Computed values

Compound	Case	Theory	Remark	Energy change on reactive adsorption of the gas-phase molecule (negative if exothermic) [eV]
atomic H adsorbed on α-cristobalite SiO2(101) with 4.9 Si-H per nm²	coverage 0.61 per nm², reacted: H2 (with H from the surface, unbound)	r2SCAN+rVV10	not checked against measurements; other products may be lower	-0.46
F$_{2}$ on a Si(100)-(2×1) slab whose dimer atoms each carry one F	coverage 0.85 per nm², reacted: split into 2 × F (on Si), 1 F-F bond opened	HSE06-D3//r2SCAN+rVV10	not checked against measurements; other products may be lower	-8.24
tBuCOOH adsorbed on amorphous HfO2 with 6.7 OH per nm²	coverage 0.84 per nm², reacted: split into C5H9O2 (on Hf) and H (on O), 1 O-H bond opened	r2SCAN+rVV10	not checked against measurements; one small patch, and a learned potential made the glass; other products may be lower	-1.78